Calculated properties

| crystal | space group | method | result |
|---|---|---|---|
| Au$_{2}$BaGeS$_{4}$ | I222 | r²SCAN+rVV10 | Ge 4p PDOS per atom integrated over occupied states 2.2; S 3p PDOS per atom integrated over occupied states 4.8; sulfur 3p band centre (filled states only, valence band top at zero) -3.66 eV |
| C7H14N4O5S | P1 | r²SCAN+rVV10 | stiffness coefficient c$_{44}$ 17.1 GPa; stiffness coefficient c$_{55}$ 14.8 GPa; stiffness coefficient c$_{66}$ 18.9 GPa; stiffness coefficient c$_{14}$ 5.6 GPa; stiffness coefficient c$_{15}$ 5.5 GPa; stiffness coefficient c$_{16}$ 10.8 GPa |
| Mo$_{2}$Y$_{5}$C$_{7}$ | Cmmm | r2SCAN meta-GGA | Y 4d PDOS per atom integrated over occupied states 2.0; centroid of the occupied Y 4d PDOS (E$_{F}$ = 0) -2.88 eV; Mo 4d PDOS per atom integrated over occupied states 4.9; centroid of the occupied Mo 4d PDOS (E$_{F}$ = 0) -2.77 eV; C 2p PDOS per atom integrated over occupied states 3.2; centroid of the occupied C 2p PDOS (E$_{F}$ = 0) -3.60 eV |
| InPdZr$_{2}$ | P4/mmm | r2SCAN meta-GGA | Zr 4d PDOS per atom integrated over occupied states 3.0; centroid of the occupied Zr 4d PDOS (E$_{F}$ = 0) -1.76 eV; Pd 4d PDOS per atom integrated over occupied states 9.2; centroid of the occupied Pd 4d PDOS (E$_{F}$ = 0) -3.59 eV; In 5s PDOS per atom integrated over occupied states 1.1; centroid of the occupied In 5s PDOS (E$_{F}$ = 0) -6.02 eV |
| Fe$_{17}$La$_{2}$C$_{2}$ | C2/m | r2SCAN meta-GGA | plasma frequency 1.99 eV; square root of the mean-square Fermi velocity 1.98 ×10⁵ m/s; interconnect figure of merit ρλ 28.4 ×10⁻¹⁶ Ω m²; minimum plasma frequency 1.79 eV; maximum plasma frequency 2.29 eV; ρλ along the most favorable axis 21.1 ×10⁻¹⁶ Ω m² |
| Y$_{3}$Te$_{4}$ | I4/mmm | r²SCAN+rVV10 | bare conduction-electron plasma energy E$_{p}$ 3.30 eV; minimum principal-axis bare plasma energy ħω_p,min 2.93 eV; first (lowest) plasmon energy 1.16 eV; optical transparency window width ΔE above the plasmon 0.45 eV; percentage of solar radiation absorbed by an opaque slab 67 %; visible light transmittance of a 10 nm film 55 % |
| La2Ni4RhGe3 | P-4m2 | r2SCAN meta-GGA | ρλ figure of merit along the worst transport axis 33.4 ×10⁻¹⁶ Ω m² |
| NiMgEuH$_{4}$ | P2$_{1}$3 | HSE06 hybrid DFT | calculated smallest direct band-gap energy E$_{g}$,dir 2.37 eV |
| Ta5Mo4Pd | P4/mmm | r2SCAN meta-GGA | volume-normalised absorption cross-section of a small spherical particle in water over 400–700 nm 12 μm²/μm³; volume-normalised absorption cross-section of a small spherical particle in water over 700–1350 nm 3.9 μm²/μm³ |
| Ba3Pd4Ag2 | C2/m | r2SCAN meta-GGA | mean Bader charge on barium atoms 1.22 e; mean Bader charge on palladium atoms -0.72 e; mean Bader charge on silver atoms -0.38 e |
| KNdC$_{2}$O$_{6}$ | Pmn2$_{1}$ | r2SCAN meta-GGA | E$_{form}$ -2.3 eV atom⁻¹ |
| Sr2Cu(BO3)2 | C2/m | r2SCAN meta-GGA | effective mass of electrons 5.10 m_e |
| NaCHN$_{4}$·H$_{2}$O | Pmma | r²SCAN+rVV10 | stiffness coefficient c$_{44}$ 20.0 GPa; stiffness coefficient c$_{55}$ 3.3 GPa; stiffness coefficient c$_{66}$ 9.1 GPa |
| RbCdBr2F | P21/m | r²SCAN with spin–orbit coupling | valence-band spin splitting Δ$_{v}$ 0.00 meV; VB spin-splitting coefficient α 0.00 eV Å; energy separation of the spin-split conduction bands 0.00 meV; spin-splitting parameter α of the conduction band 0.00 eV Å |
| UMgBa$_{2}$Se$_{5}$ | Cmc2$_{1}$ | r²SCAN+rVV10 | Mg-site V$_{zz}$ 2.00 ×10²¹ V/m²; asymmetry parameter η of the Mg EFG tensor 0.48; Mg quadrupolar coupling constant C$_{Q}$ (absolute value) 9.64 MHz; highest-frequency Mg NQR line 2.78 MHz |
| Na2Pb3ZrS6 | C2/m | r2SCAN meta-GGA | calculated direct gap E$_{g}$,dir with spin-orbit coupling included 1.53 eV |
| NbNa$_{3}$F$_{8}$ | C2/c | r2SCAN meta-GGA | Nb-site V$_{zz}$ 7.85 ×10²¹ V/m²; asymmetry parameter η of the Nb EFG tensor 0.54; Nb quadrupolar coupling constant C$_{Q}$ (absolute value) 60.8 MHz; highest-frequency Nb NQR line 9.89 MHz |
| K3TiBr7 | Cm | r²SCAN with spin–orbit coupling | valence-band spin splitting Δ$_{v}$ 1 meV; energy separation of the spin-split conduction bands 0.00 meV |
| Sn$_{2}$CuNi$_{4}$Y | R-3m | r2SCAN meta-GGA | plasma frequency 4.59 eV; square root of the mean-square Fermi velocity 4.91 ×10⁵ m/s; interconnect figure of merit ρλ 12.1 ×10⁻¹⁶ Ω m²; minimum plasma frequency 3.25 eV; maximum plasma frequency 5.13 eV; ρλ along the most favorable axis 9.81 ×10⁻¹⁶ Ω m² |
| CrCl3·6H2O | C2/c | r²SCAN+U+rVV10 shifted to the HSE06 gap | static refractive index n(0) 1.63; electronic contribution to the dielectric constant 2.65; refractive index at 589 nm 1.65; birefringence Δn at long wavelengths 0.104; birefringence Δn at 589 nm 0.116; reciprocal dispersive power 42 |
| Li3Ce3PuSe8 | R-3m | r²SCAN+rVV10 | volume 26 Å³/atom |
| TaLi$_{3}$S$_{4}$ | P-43m | r²SCAN+rVV10 | stiffness coefficient c$_{11}$ 34.4 GPa; stiffness coefficient c$_{12}$ 1.3 GPa; stiffness coefficient c$_{44}$ 3.6 GPa |
| CuSr$_{2}$AsP | Pmmn | r²SCAN+rVV10 | R(450 nm) 37 %; R(550 nm) 28 %; R(633 nm) 22 %; R(650 nm) 21 % |
| FeCaP$_{2}$O$_{7}$ | P2$_{1}$/c | HSE06 hybrid DFT | calculated bandgap energy 4.1 eV |
| InNb$_{2}$Hf | P4/mmm | r2SCAN meta-GGA | bare conduction-electron plasma energy E$_{p}$ 4.30 eV; minimum principal-axis bare plasma energy ħω_p,min 3.74 eV; first (lowest) plasmon energy 17.21 eV; percentage of solar radiation absorbed by an opaque slab 40 %; visible light transmittance of a 10 nm film 18 %; hyperbolic bandwidth 0.00 eV |
| PdRu$_{2}$La$_{6}$Br$_{3}$ | C2/m | r²SCAN+rVV10 | ρλ figure of merit along the worst transport axis 294 ×10⁻¹⁶ Ω m² |
| MnP$_{4}$O$_{11}$ | P2$_{1}$/c | r²SCAN+U | stiffness coefficient c$_{11}$ 45.8 GPa; stiffness coefficient c$_{12}$ 15.4 GPa; stiffness coefficient c$_{13}$ 27.8 GPa; stiffness coefficient c$_{22}$ 80.8 GPa; stiffness coefficient c$_{23}$ 25.4 GPa; stiffness coefficient c$_{33}$ 97.6 GPa |
| V$_{3}$TaC$_{2}$ | Imma | r2SCAN meta-GGA | V–C nearest-neighbor distance 1.98 Å; Ta–C nearest-neighbor distance 2.12 Å |
| ordered Rb$_{2}$Mg$_{0.5}$Cd$_{0.5}$Sn | C2/m | r2SCAN meta-GGA | VB1–VB2 splitting 0.33 eV |
| GaCd$_{2}$LiS$_{4}$ | I-42m | r²SCAN shifted to the HSE06 gap | static refractive index n(0) 2.21; electronic contribution to the dielectric constant 4.90; refractive index at 589 nm 2.32; birefringence Δn at long wavelengths 0.017; birefringence Δn at 589 nm 0.022; reciprocal dispersive power 15 |
| Cs2Ca2Si3O9 | Pc | r²SCAN with spin–orbit coupling | valence-band spin splitting Δ$_{v}$ 2 meV; energy separation of the spin-split conduction bands 0.00 meV |
| ordered KCd$_{0.5}$Zn$_{0.5}$As | Ibam | r²SCAN+rVV10 | VB1–VB2 splitting 0.00 eV |